When Cl_O in a-InGaZnO<sub>4</sub> is calculated with HISS (remark: a learned potential made the glass; not checked against measurements; some of its traps are shallow in r2SCAN, and may ionise in a larger cell), the standard deviation over sites of the transition level (+1/-1) is 0.43 eV.
We ran DD-PBE0 on the O-site F dopant in amorphous InGaZnO (In/Ga/Zn = 10/1/1) (remark: a learned potential made the glass; not checked against measurements; some sites trap no further electrons; some of its traps are shallow in r2SCAN, and may ionise in a larger cell) and found that its standard deviation over sites of the transition level (+1/-1) is 0.39 eV.
We ran HISS on an O vacancy holding two H in amorphous In-Ga oxide (In:Ga = 3:1) (remark: a learned potential made the glass; not checked against measurements) and found that its standard deviation over sites of the transition level (+2/0) is 0.18 eV and its standard deviation over sites of the transition level (+2/0, after any downhill hop at each charge) is 0.17 eV.
We ran HSE06 (relaxed in HSE06) on the O-site N dopant in amorphous InGaZnO (In/Ga/Zn = 1/1/4) (remark: a learned potential made the glass; not checked against measurements, and a related check on crystals missed) and found that its standard deviation over sites of the transition level (+1/-1) is 0.18 eV, its standard deviation over sites of the transition level (+1/0) is 0.38 eV, its standard deviation over sites of the transition level (0/-1) is 0.33 eV, its standard deviation over sites of the transition level above valence band (+1/-1) is 0.17 eV, its standard deviation over sites of the transition level above valence band (+1/0) is 0.36 eV and its standard deviation over sites of the transition level above valence band (0/-1) is 0.33 eV.
When N on O's site in amorphous In-Ga-Zn oxide (In:Ga:Zn = 2:1:3) is calculated with DFT-HSE06 (remark: a learned potential made the glass; not checked against measurements, and a related check on crystals missed; a single hole may be bound too weakly), the standard deviation over sites of the transition level (+1/0) is 0.34 eV, the standard deviation over sites of the transition level (0/-1) is 0.43 eV, the standard deviation over sites of the transition level above valence band (+1/0) is 0.31 eV and the standard deviation over sites of the transition level above valence band (0/-1) is 0.40 eV.
When O interstitial in an amorphous In-Ga mixed oxide (In:Ga = 1:5 by moles of metal) is calculated with HISS (remark: a learned potential made the glass; not checked against measurements, and a related check on crystals missed), the standard deviation over sites of the transition level (0/-2) is 0.23 eV and the standard deviation over sites of the transition level above valence band (0/-2) is 0.25 eV.
We ran HSE06 (relaxed in HSE06) on two H at a single O vacancy site in amorphous In Ga Zn oxide with In, Ga and Zn in the atomic ratio 1:2:1 (remark: a learned potential made the glass; not checked against measurements; the RPA puts such levels lower in energy) and found that its standard deviation over sites of the transition level (+2/0) is 0.18 eV and its standard deviation over sites of the transition level (+2/0, after any downhill hop at each charge) is 0.22 eV.
When interstitial O in amorphous In-Zn oxide (In:Zn = 1:5) is calculated with DD-PBE0 (remark: a learned potential made the glass; not checked against measurements, and a related check on crystals missed), the standard deviation over sites of the transition level (0/-2) is 0.23 eV and the standard deviation over sites of the transition level above valence band (0/-2) is 0.18 eV.